Simulation summary

formula  symmetry  theory  net magnetic moment [μB per atom]
Ba3SnS5  P4/ncc  r²SCAN+rVV10  0.00
CsNb3Sn5  P6/mmm  r²SCAN+rVV10  0.00
CoMn3MoN5  Pnma  DFT-r2SCAN  0.00
Ti$_9$V$_9$Zn$_{17}$Ga$_{37}$  Immm, No. 71  DFT-r2SCAN  0.00